First-principles data

ωB97M-V//r2SCAN+rVV10 run on dried a-SiO₂ with strained, exposed Si sites and 1.4 free OH/nm², (dimethylamino)trimethylsilane adsorbed, 1.45 nm² cell (remark: not checked against measurements; one patch of a glass that a learned potential made; the slab has a lower form) finished: molecular adsorption energy (negative if bound) = -1.93 eV